Calculated properties

## alpha-Al2O3 (space group R-3c), Cr_{Al}, neutral, 3 unpaired electrons, 1e20 defects/cm³
PBEsol (partly with r2SCAN force constants) + T-matrix and Boltzmann transport results
remark: the same calculation in r2SCAN missed its lab check; leaves out scattering by the defect's spin or reorientation
κ_lat perpendicular to c at 300 K: 34.2 W/m-K
κ_ph(300 K) along c: 34.7 W/m-K

## dissociation of HfCl3 into HfCl2 and Cl in the gas phase
CCSD(T)//ωB97X-D3(BJ) results
remark: not checked against measurements; spin-contaminated
bond dissociation energy D_0: 5.10 eV

## NHN adsorbed on Ir(211)
RPBE//rev-vdW-DF2 results
remark: the same calculation in rev-vdW-DF2 missed its lab check
formation energy relative to NH3(g) and H2(g): 1.45 eV

## Cu dissolved interstitially in a-Si:H with 10% H, charge 0, mean over cells' lowest sites
PBEsol on r2SCAN geometries results
remark: not checked against measurements; a learned potential made the glass; charge or spin leaves the guest in some cells; the glass settled further in some cells
E_sol vs. bulk Cu: 0.20 eV
solution energy with a gas-phase Cu atom as reference: -3.87 eV

## bare TiN(100) slab, reaction thiophene → C4H3S* + H* (by C-H scission, on the surface's metal atoms), 1.16 nm² cell, gas at 10 Pa
transition-state theory on rev-vdW-DF2//r2SCAN+rVV10 results
remark: this method missed its lab check on sticking probabilities
Arrhenius E_a of the reaction from the adsorbed state at 250 °C: 1.59 eV
log10[k(250 °C)/s⁻¹] for the adsorbed precursor state reacting: -0.6
log10 of the back-reaction rate constant in s⁻¹ at 250 °C: 6.2
log10 of the reactive uptake coefficient at 250 °C: -10.5

## Cl in place of one Ir atom 3.5 Å below the Si-terminated IrSi(011) surface, axes b < a < c, Cl relaxes off the site
BEEF-vdW on rescaled rev-vdW-DF2 geometries results
remark: the same calculation in rev-vdW-DF2 missed its lab check on pure metals; a whole plane shifted sideways, so it may depend on the slab's size
reaction energy for substituting Cl for Ir, consuming HCl(g) and yielding ½ H2(g) and Ir(s): 3.94 eV

## hydrogenated amorphous Si network (H12Si108) in which 10% of the atoms are H, one CH4 molecule
transition-state theory on r2SCAN on r2SCAN+rVV10 geometries results
remark: not checked against measurements; a learned potential made the glass; uncertain by an order of magnitude or more; a real film may be far more permeable; in some cells a lower path may be missing, or what the saddle joins is unconfirmed, or the barrier is only a lower bound for its path, or one of the path's saddles is unconfirmed, so the barrier may be too low
lg P at 25 °C (permeability P in mol/(m·s·Pa), dilute permeant, median over 5 cells): -101.6
lg P at 200 °C (permeability P in mol/(m·s·Pa), dilute permeant, median over 5 cells): -69.7
lg P at 400 °C (permeability P in mol/(m·s·Pa), dilute permeant, median over 5 cells): -53.5

## gaseous PtHMe(cod), cod: 1,5-cyclooctadiene
ωB97M-V//PBE0-D3(BJ) results
multiplicity (2S + 1) of the ground state: 1

## neutral hydrolysis of the B-F bond of [B(OH)F2-F]⁻ in water, 3 further explicit waters, in pure water, dissociative path
ωB97M-V/C-PCM//B3LYP-D4 results
remark: this method missed its lab check; the change with temperature is unreliable; rough, as its top isn't a saddle
base-10 logarithm of the per-bond Eyring rate (s⁻¹) in neat water at 80 °C: -2.3
base-10 logarithm of the per-bond Eyring rate (s⁻¹) in neat water at 160 °C: -0.7

## amorphous mixed oxide of indium, gallium and zinc in the atomic proportions 5:1:3, H atom (of a hydroxyl; nearest O at 1.002 and 1.67 Å; its O has Ga at 1.92 Å (which has 4 O), Zn at 2.04 Å (4 O), In at 2.47 Å (6 O)) at interstitial H (charge +1; as a hydroxyl; nearest metals Zn at 2.2 Å, Ga at 2.4 Å, In at 2.5 Å, In at 2.8 Å and In at 2.9 Å)
HSE06 on r2SCAN geometries results
remark: such values missed their lab check, which had only other elements; a learned potential made the glass
²H quadrupole coupling C_Q (eQV_zz/h): 0.184 MHz
quadrupolar asymmetry: 0.09

## the reaction Al(CH3)2Cl* → Al(CH3)2* + Cl* on Al-terminated θ-CuAl2(001) precovered with 2.2 acac per nm², 1.83 nm² cell, acac: acetylacetonate
rev-vdW-DF2 results
remark: the layer has a lower arrangement that the search missed; the saddle has no imaginary mode on a rigid slab; the surface itself rearranges
d(Al–Cl) at the transition state for the bond being cleaved: 3.23 Å
total net Bader charge of the adsorbed species in the TS geometry: -0.28 e
ZPE difference between transition state and initial state: -0.02 eV

## unmodified cobalt (0001), ordered monolayer of the amine C18H39N (R-NH2 → RNH2*, R = octadecyl), 3.81 molecules per nm², 1 per cell
optB88-vdW on rev-vdW-DF2 geometries results
remark: not checked against measurements
grafting energy per molecule from the vapour onto the ungrafted surface (favourable when negative): -2.84 eV

## rhombohedral YOF (space group R-3m), Si on Y's site, with the pure elements as reservoirs
rev-vdW-DF2 with HSE06 band edges results
remark: not checked against measurements
E_form (E_F at midgap): 3.81 eV
most stable charge state with the Fermi level at midgap: 1 e

## a-SiO2 slab with 4.1 surface OH per nm², reaction O-[C4H12NSi]* + HfCp(NMe2)3 → O-Hf(C5H5)(NMe2)2* + [C4H12NSi]NMe2 (HfCp(NMe2)3 = (cyclopentadienyl)tris(dimethylamido)hafnium) at a full inhibitor layer of bis(dimethylamino)dimethylsilane (bound by SiMe2(NMe2)2 + H* → SiC4H12N* + C2H7N; 2.1 per nm²), 1.45 nm² cell, gas at 10 Pa
transition-state theory on ωB97M-V//r2SCAN+rVV10 results
remark: not checked against measurements; an unconfirmed saddle; one patch of a glass that a learned potential made; the slab has a lower form; with estimated vibrations
log10[k(250 °C)/s⁻¹] for the adsorbed precursor state reacting: -13.4

## MoP (space group P-6m2), freestanding 0.65 nm (11-20) film, 4 atomic layers, 300 K, current along [1-100]
PBEsol on rescaled r2SCAN geometries results
remark: not checked against measurements
ballistic conductance per unit width G/W: 3.22 G₀/nm
Sharvin conductance per unit area: 0.388 ×10¹⁵ S/m²
area-normalized ballistic conductance relative to bulk: 0.626
conductivity normalised by its bulk value at the same constant τ: 0.234

## GaN, Ga_{N}, charge +3, spin 1/2, about Cs symmetry, nucleus: Ga with 3 N at 1.85 to 1.99 Å and 1 Ga at 2.39 Å, 2.39 Å from the atom with the most spin, mean of 2 alike
HSE06 results
remark: this charge is never the stable one; the isotropic part lacks core polarization
principal value of A(⁶⁹Ga) closest to zero: 32.7 MHz
intermediate-magnitude principal value of the ⁶⁹Ga hyperfine tensor: 33.6 MHz
⁶⁹Ga principal hyperfine coupling constant (largest in magnitude): 85.1 MHz

## Ti in place of one Si atom in the top plane of the Si/Ti-terminated Ti5Si3(0001) surface
BEEF-vdW on rescaled rev-vdW-DF2 geometries results
remark: the same calculation in rev-vdW-DF2 missed its lab check on pure metals
E_f(Ti_Si) with respect to solid Ti and Si: 2.56 eV
segregation energy ΔE_seg referenced to a like site 5.1 Å beneath the surface (negative values favour this site): -0.47 eV

## cyclo[CH2CH2CH2CH2CH](ads) on Rh(211)
rev-vdW-DF2 results
remark: this method missed its lab check
formation energy relative to CH4(g) and H2(g): 2.90 eV

## the aqueous reaction CH3C(O)OOH + Ge(GeH3)3(SiH2OH) → CH3COOH + Ge(GeH3)3(OSiH2OH), undissociated molecules at 1 mol/L in pure water, no explicit solvent
LC-ωPBE-D3(BJ)/SMD//B3LYP-D4 results
remark: checked against only a few measurements
reaction Gibbs energy Δ_rG at 25 °C: -436.0 kJ mol⁻¹

## gas-phase reaction Fe(C6H6)(cod) → Fe(C6H6) + cod, cod: 1,5-cyclooctadiene
PBE0-D3(BJ) results
min. d(Fe-C) to the dissociating ligand, reactant structure: 2.037 Å
maximum Fe-C distance to the leaving ligand in the reactant: 2.045 Å
Wiberg-Mayer bond order to the leaving group (total): 2.02
QTAIM charge of the leaving ligand in the reactant: -0.49 e
unrelaxed electronic dissociation energy: 358 kJ mol⁻¹

## the aqueous cleavage of the Si-N bond of Si(NH2)3-NHSiF3 (a cluster model of silicon nitride) by water, 3 further explicit waters, in pure water, associative path
ωB97M-V/SMD//B3LYP-D4 results
remark: this method missed its lab check
Gibbs free energy of the reactant complex relative to the separated reactants at 25 °C: 15.2 kJ mol⁻¹
relative Gibbs energy of TS1 (Si-O formation, 25 °C, separated reactants taken as zero): 82.4 kJ mol⁻¹
ΔG(INT1, adduct) at 25 °C relative to separated reactants: 76.9 kJ mol⁻¹
relative free energy at 25 °C of the adduct formed as the second intermediate, with the sum of the isolated reactants set to zero: 4.1 kJ mol⁻¹
ΔG‡ for Si-N bond cleavage via TS3 measured from the separated reactants at 25 °C: 74.5 kJ mol⁻¹
Gibbs free energy of the product complex relative to the separated reactants at 25 °C: -43.6 kJ mol⁻¹

## stack of α-In2Se3-type In2S3 (fourfold side up), α-In2Se3-type In2S3 (fourfold side down) and α-In2Se3-type In2S3 (fourfold side down) (bottom to top) in AcBbA BcCaB CaAbC stacking, sites lettered from the bottom, anions in capitals
rev-vdW-DF2 results
remark: not checked against measurements; rough, as the gap is nearly or fully closed
interlayer adhesion energy per interface: 16.22 meV Å⁻²
potential step (top vacuum minus bottom vacuum): -999.9 mV
out-of-plane dipole moment per unit area P_2D (positive upward): -8.853 pC/m

## rutile PtO2 (space group P4_2/mnm), r2SCAN structure
LAK + Boltzmann transport with a constant relaxation time results
remark: the same calculation in r2SCAN missed its lab check on Hall coefficients for a constant mean free path; it has a gap, or nearly one, in some functional, so may be no metal; the lattice has imaginary phonons at 295 K in one or more functionals; a component's sign depends on the scattering that is assumed
ordinary R_H (B ∥ a, B → 0, 295 K): -46.9 ×10⁻¹⁰ m³/C
weak-field ordinary Hall constant at 295 K for a c-axis field (positive if hole-like): -24.2 ×10⁻¹⁰ m³/C
direction-averaged ordinary low-field Hall coefficient R_H at 295 K (negative for electrons): -39.3 ×10⁻¹⁰ m³/C

## β-phase Si3N4(0001) covered by 6.0 OH and 6.0 NH per nm², bis(ethylcyclopentadienyl)ruthenium adsorbed on a full inhibitor layer of (dimethylamino)trimethylsilane (bound by SiMe3(NMe2) + H* → SiC3H9* + C2H7N; 2.0 per nm²), less one molecule per cell,, 1.50 nm² cell, gas at 10 Pa
transition-state theory on rev-vdW-DF2//r2SCAN+rVV10 results
remark: not checked against measurements; the slab has a lower form; with estimated vibrations
log10 θ_eq of the intact molecule at 250 °C, neglecting reactions: -5.7

## Cu(111)/wz-Al0.75Sc0.25N(0001)/Cu(111) heterostructure under short-circuit conditions, 8 cation planes thick, ordered alloy with zigzag chains of the rarer cation, fcc Cu strained to fit the film, abrupt single-domain model
RPBE on r2SCAN+rVV10 geometries results
remark: the same calculation in r2SCAN+rVV10 missed its lab check; includes any change in the interface's bonding
change in electron Schottky barrier height on polarization reversal (P away from minus toward the electrode): -0.07 eV

## otherwise clean Si0.5Ge0.5(001)-2×1, strained to the lattice of Si (−2.0%), reaction H* + H* → H2(g) (recombinative desorption) at neighbouring atoms of two dimers in one row (Si-H and Ge-H), 2.36 nm² cell
r2SCAN+rVV10 results
remark: not checked against measurements; one random arrangement of the alloy
net reaction energy to the desorbed, separated products: 1.34 eV
energy change of reaction up to the adsorbed products: 1.56 eV

## D019 Al3Y(0001) with one adsorbed N atom per cell, 137 Å² surface cell
r2SCAN results
remark: not checked against measurements; includes a change of the whole surface's reconstruction
share of surface-reflected electrons that conserve k∥: 0.48
electron band-switching probability on reflection: 0.40

## gaseous AlCl2(OMe), name: dichloro(methoxo)aluminium
ωB97M-V//ωB97X-D3(BJ) results
proportion of O 2p character in the vertically ionised molecular orbital: 67 %
proportion of H 1s character in the vertically ionised molecular orbital: 14 %
proportion of C 2p character in the vertically ionised molecular orbital: 8 %
proportion of Cl 3p character in the vertically ionised molecular orbital: 7 %
root-mean-square radius of the orbital emptied on vertical ionisation: 1.6 Å

## InGaZnO4 in the amorphous phase, 12 O atoms (those within 4 Å of the defect) at interstitial H (charge -1; as H on metal; nearest metals In at 1.9 Å, In at 2.2 Å, Ga at 2.6 Å, Ga at 2.6 Å and Zn at 2.8 Å)
r2SCAN results
remark: not checked against measurements; a learned potential made the glass; usually not the lowest form at this charge; without the cell's charged background, about 0.2 eV higher per unit of positive charge
mean initial-state ΔE_B(O 1s) relative to the same atoms with no defect: -0.12 eV

## interstitial H atom beneath the Cu(110) surface, 1.8 H atoms/nm², most stable site 2.15 to 4.3 Å deep
rev-vdW-DF2 results
lowest of the three vibrational frequencies of H (host atoms fixed): 692 cm^-1
frequency ν of the second stiffest of the three localized H modes with the host held fixed: 697 cm^-1
highest of the three vibrational frequencies of H (host atoms fixed): 720 cm^-1

## W in place of one Ru atom 4.2 Å below the Ru/Si-terminated CsCl-type RuSi(110) surface
BEEF-vdW on rescaled rev-vdW-DF2 geometries results
remark: the same calculation in rev-vdW-DF2 missed its lab check on pure metals
E_f(W_Ru) with respect to solid W and Ru: 1.79 eV

## Ge(110)–GeO2 interface, mean line of the regular Ge atoms inside the Ge in a stack
PBEsol ΔSCF on HSE06 geometries results
remark: one small model of the interface
difference of the Ge 2p binding energy from that of gaseous GeH4 (the solid's counted from the valence band maximum of Ge, and the gas's from the vacuum level): -7.23 eV